Simulation summary

CdCrO4 (space group Pmn2_1) was studied in r²SCAN+rVV10, where its formation energy equals -1.70 eV per atom.

YThP2 (space group I4_1/amd) was studied in GGA-PBEsol, where its formation energy equals -1.63 eV per atom.